Calculated properties

At the PET-OMAD-S (machine-learned potential) level, Lu2ScIn9 (P-3m1, #164) shows a bulk modulus B0 of 62 GPa.
According to optB86b-vdW, zinc-blende SiGe (uniaxial strain ε = -1% along [111]) has a V/N of 21.4 Å3/atom.
At the DFT-PBE level, lutetium chromite (LuCrO3) (R-3c, #167) shows a V/N of 10.8 Å3/atom.
According to DFT-r2SCAN, monoclinic potassium hexabromostannate (under biaxial strain of -1.5% in the (001) plane, other dimensions fixed) has a computed energy gap of 2.18 eV.
According to DFT-PBEsol, CdF2 (P42/mnm) (-1.2% biaxial strain in the (001) plane) has a strain energy per atom of 1.632 meV per atom and a mean in-plane stress σ∥ (positive = tensile) of -1.079 GPa.
According to DFT-PBE, α-copper indium diselenide has an a-axis lattice constant of 5.872 Å, a unit-cell parameter c of 11.82 Å, a ρ_calc of 5.481 g/cm^3, a ⟨dNN⟩ of 2.500 Å, a shortest In–neighbor distance in the first coordination shell of 2.658 Å and a first-shell In bond distance (max.) of 2.658 Å. When CuInSe2 (I-42d) is measured, a = 5.785, c = 11.57 Å (chalcopyrite, 298 K) and the density is 5.77 g/cm³ (chalcopyrite).
According to PET-OMat-S (machine-learned potential), Co2Ni3Si10 (C2/m, #12) (-1% equibiaxial strain in (001)) has a strain energy per atom of 1.607 meV per atom and a mean in-plane stress σ∥ (positive = tensile) of -1.944 GPa.
According to rigid-ion Morse (force field), Mg3ZnO4 (C2/m) (+1.5% biaxial strain in the (001) plane) has a frequency of the lowest Γ-point optical mode (negative values denote imaginary frequencies) of 152.8 cm-1.
At the DFT-PBE level, InSn5 (F222, #22) (-2% equibiaxial strain in (001)) shows an a-axis lattice constant of 3.163 Å, a unit-cell edge length b of 8.189 Å, a unit-cell parameter c of 25.68 Å, a ρ_calc of 7.074 g/cm^3, a ⟨dNN⟩ of 3.056 Å and a shortest In–neighbor distance in the first coordination shell of 3.082 Å.
At the PBE+D3(BJ) level, In4SeS3 (P1, #1) (+0.75% equibiaxial strain in (001)) shows a CBM effective mass of 0.26 mₑ.
At the DFT-PBEsol level, TlGaSe2 (I4/mcm) shows a formation enthalpy of -0.53 eV/atom.
At the DFT-r2SCAN level, CdZn2O3 (Cm, #8) shows a shortest Cd–neighbor distance in the first coordination shell of 2.169 Å and a first-shell Cd bond distance (max.) of 2.208 Å.